4H-SiC (P63mc), S on C's site next to a vacancy of Si, 4H polytype, charge +1, spin 3/2, on the hexagonal site of Si and the quasi-cubic site of C, about Cs symmetry
functional: PBEsol on HSE06 geometries
remark: such values missed their lab check; a state with opposed spins is lower; the ground state is unsure; not corrected for spin contamination; values under 150 MHz may be the supercell's
ZFS parameter D (spin-spin only): 931 MHz
absolute value of the rhombic ZFS parameter E (spin-spin part): 11 MHz

amorphous In-Ga-Zn-O (In:Ga:Zn = 2:3:1), Ga atom (neighbours O at 1.85, 1.86 and 1.87 Å; H at 1.62 Å; nearest metal Ga at 3.05 Å; 1.62 Å from the defect) at an O vacancy holding one H (charge +1; as H on metal; the missing O was bonded to 2 In and 2 Ga; nearest metals Ga at 1.9 Å, Ga at 2.2 Å, In at 2.4 Å, In at 2.4 Å and Zn at 3.5 Å)
functional: DFT (r2SCAN)
remark: not checked against measurements; a learned potential made the glass; without the cell's charged background, about 0.2 eV higher per unit of positive charge; with the core hole its sign may differ
initial-state ΔBE(Ga 1s) vs. the Ga mean in the defect-free film: 0.83 eV
initial-state chemical shift of the Ga 1s XPS binding energy from the same atom's defect-free value: 0.29 eV

Ru(0001) with one hcp-bound O atom per four top-layer Ru atoms (2×2 periodicity), C atom (bonded to 3 H and N; C-N 1.47 Å; one of 3 alike) of intact adsorbed SiH2(NMe2)2, surface coverage 0.99 nm⁻²
functional: r2SCAN ΔSCF on r2SCAN+rVV10 geometries
remark: not checked against measurements; at best metastable, as a reacted form is lower; a bond of the surface opens
core-level C 1s binding-energy shift (relative to C bonded to 3 H and N in gaseous SiH2(NMe2)2, after adding the adsorbate-free surface's work function): -1.29 eV
initial-state part of the C 1s shift (relative to C bonded to 3 H and N in gaseous SiH2(NMe2)2, after adding the adsorbate-free surface's work function): 0.91 eV
final-state (screening) part of the C 1s shift (relative to C bonded to 3 H and N in gaseous SiH2(NMe2)2, after adding the adsorbate-free surface's work function): -2.20 eV

single Zn adatom at a type-A step edge (square microfacet) of Re(0001)
functional: transition-state theory on r2SCAN+rVV10
remark: this method missed its lab check on barriers
hopping rate per path along the step edge, at its foot, at 25 °C: 7000 s⁻¹
hopping rate per path along the step edge, at its foot, at 100 °C: 430000 s⁻¹
hopping rate per path along the step edge, at its foot, at 250 °C: 4.8e+07 s⁻¹
hopping rate per path along the step edge, at its foot, at 400 °C: 6.5e+08 s⁻¹

AuSn intermetallic (P6_3/mmc), NiAs-type phase, under pure shear stress on (10-10) along [-12-10]
functional: RPBE
remark: the same calculation in r2SCAN missed its lab check; the structure may change to another form before the highest stress; in r2SCAN an instability sets in before the peak
ideal shear strength (first maximum of the true stress): 2.24 GPa

gas-phase oxygen transfer Rh(acac)(cod) + N2O → RhO(acac)(cod) + N2, acac: acetylacetonate, cod: 1,5-cyclooctadiene
functional: PW6B95-D3(BJ)//ωB97X-D3(BJ)
remark: the same calculation in ωB97M-V missed its lab check on transition metals' reaction enthalpies
enthalpy of reaction at 298 K: 41.5 kJ/mol

Ti-doped 4H-SiC (P6₃mc, 1.3×10²¹ cm⁻³, 2.78% of C sites substituted), periodic neutral impurity centers of C1h symmetry, pseudo-cubic site with a first shell of 4 Si, pristine r2SCAN lattice vectors, non-SOC calculation
functional: LAK on r2SCAN geometries
remark: not checked against measurements
change in VBM energy due to doping, with the host atom cores as reference: -0.145 eV
unfolded spectral weight of the valence band maximum: 83 %
projection of the VBM state onto Ti: 1.9 %

barium-doped Hf0.5Zr0.5O2, monoclinic P21/c polymorph, 6.25% cation-site substitution, 3.12% of O sites vacant as compensation, on a (001) polar-phase template at 0% epitaxial strain, in its own energetically favored orientation, one Hf15Zr15Ba2O62 quasirandom configuration
functional: DFT-PBEsol
remark: not checked against measurements
shortest pseudocubic lattice parameter: 5.033 Å
pseudocubic lattice parameter bpc, with apc ≤ bpc ≤ cpc: 5.286 Å
longest cell edge in the pseudocubic setting: 5.291 Å

the gas-phase dissociative electron attachment e⁻ + NbCl5(thf) → NbCl4(thf)⁻ + Cl, thf: tetrahydrofuran
functional: B2GP-PLYP-D3(BJ)//ωB97X-D3(BJ)
remark: not checked against measurements
thermodynamic threshold energy at 0 K: 1.01 eV

hafnium zirconium oxide (HfZrO4) (Pc), (H_i + C_O) complex, at an O site coordinated by 2 Hf and 1 Zr (mean distance 2.11 Å), magnetic moment 1 μB in charge state +2 and 0 μB in charge state +1, metastable configuration in charge state +1
functional: DD-r2SCAN
remark: it has rearranged away from the named sites; one charge is never the lowest (negative U); such values missed their lab check
vertical emission energy for radiative electron capture at charge state +2: 2.43 eV
E_opt (vertical), electron photoionization to the conduction band from charge +1: 4.69 eV

substitutional aluminum (Al_Zn) near the interface in an amorphous Al2O3-on-InGaZn4O7 stack, both layers amorphous, 3.8 Å into the amorphous InGaZn4O7 from interface 2, at a site bonded to 5 O, Fermi level at the VBM of amorphous InGaZn4O7, against fcc Al and hcp Zn
functional: HISS
remark: one site in one model; a hybrid's energy for a metal is a doubtful reference; not checked against measurements
E_form(q = +1): -7.10 eV

amorphous In-Ga-Zn-O (In:Ga:Zn = 3:1:2), O atom (bonded to 4 In; 2.75 Å from the defect) at an O vacancy with one H 3.3 Å away (charge -1; as H on metal; the missing O was bonded to 3 In and 1 Zn; the metals nearest to the vacant site are In at 1.7 Å, In at 2.1 Å, In at 2.5 Å, In at 2.7 Å and Zn at 3.7 Å)
functional: HSE06 on r2SCAN geometries
remark: such values missed their lab check; a learned potential made the glass; it may ionize in a larger cell; metals trap two of the electrons, and in HSE06 such forms are almost never as stable as charge +1
¹⁷O NMR quadrupolar coupling parameter C_Q: 2.78 MHz